compound; space group; system; theory; result
Ga3Se2S; No. 156; P atom occupying a Se lattice site (P_{Se}) (site 4 of 4), 1 in 12; DD-RSH-CAM; "computed width of the largest electronic gap close to EF 1.036 eV; largest local magnetic moment (spin contribution) 0.221 Bohr magnetons"
Ca3MgPd8; P1; -; HSE; N(E) within ~0.4 eV of EF 0.374 states/eV per atom